## baddeleyite (ZrO2), calcium replacing zirconium paired with chlorine replacing oxygen (Ca(Zr)–Cl(O)), charge -2, spin 1/2, on the O site with 3 Zr at a mean 2.09 Å, about C1 symmetry, nucleus: Zr with 6 O at 2.05 to 2.29 Å and 1 Cl at 2.47 Å, with the most spin
PBEsol on HSE06 geometries results
remark: not checked against measurements
C_Q(⁹¹Zr): 29.6 MHz

## HfZrO4 (space group Pc), Ga on Hf's site next to Y on Hf's site, polar orthorhombic phase, Hf and Zr in alternate (001) planes, charge -1, spin 1/2, about C1 symmetry, nucleus: Zr with 7 O at 2.02 to 2.27 Å, 2.27 Å from the atom with the most spin
HSE06 results
remark: a lower, rearranged state exists
C_Q(⁹¹Zr): -35.1 MHz
electric field gradient asymmetry parameter: 0.74
net unpaired spin inside the atomic Voronoi polyhedron: -0.009 electrons
s contribution to the site's PAW-sphere spin magnetisation: -0.002 electrons
integrated d spin density inside the atomic PAW sphere: -0.006 electrons

## m-HfO2, nitrogen replacing oxygen paired with zirconium replacing hafnium (N(O)–Zr(Hf)), charge 0, spin 1/2, on the O site with 3 Hf at a mean 2.08 Å, about C1 symmetry, nucleus: Zr with 6 O at 2.04 to 2.25 Å and 1 N at 2.19 Å, part of the defect, 2.19 Å from the atom with the most spin
HSE06 results
remark: this charge is never the stable one
C_Q(⁹¹Zr): -30.1 MHz
electric field gradient asymmetry parameter: 0.64
net unpaired spin inside the atomic Voronoi polyhedron: -0.007 electrons
s contribution to the site's PAW-sphere spin magnetisation: -0.003 electrons
integrated d spin density inside the atomic PAW sphere: -0.008 electrons
f component of the site's PAW-sphere spin magnetisation: 0.001 electrons

## zircon-type ZrSiO4, fluorine replacing oxygen paired with an oxygen monovacancy (F(O)–V(O)), charge 0, spin 1/2, about Cs symmetry, nucleus: Zr with 7 O at 2.10 to 2.29 Å, 3.01 Å from the atom with the most spin
DD-PBE0 on HSE06 geometries results
remark: not checked against measurements; this charge is never the stable one
C_Q(⁹¹Zr): -29.3 MHz

## corundum (Al2O3), nitrogen replacing oxygen paired with zirconium replacing aluminum (N(O)–Zr(Al)), charge -1, spin 1/2, about C1 symmetry, nucleus: Zr with 1 N at 2.06 Å and 5 O at 2.07 to 2.22 Å, part of the defect and with the most spin
PBEsol on HSE06 geometries results
remark: not checked against measurements; the sign means little, as η is near 1
C_Q(⁹¹Zr): -21.3 MHz